Computed values

With revTPSS, we obtain for HfMoC2 in R-3m a density of states within about 0.2 eV of the Fermi energy of 0.310 states/eV per atom and an average band velocity magnitude at EF of 5.214 10⁵ m/s.